Simulation summary

When the reaction SnH3* → SnH2* + H* (decomposition of an adsorbed fragment; the group's H moves to a surface Ge atom that is two bonds from its site, and its Sn atom bonds to a surface Ge atom that is two bonds from its site) at the two atoms of one dimer (Ge-SnH3 and Ge-H) on otherwise uncovered germanium (001) surface with 2×1 periodicity (A = 2.56 nm² per surface cell) is calculated with r2SCAN+rVV10 (remark: a state with two lone dangling bonds may have a lower, spin-polarized form), the length of the new H-Ge bond in the product is 1.54 Å and the length of the new Sn-Ge bond in the product is 2.70 Å.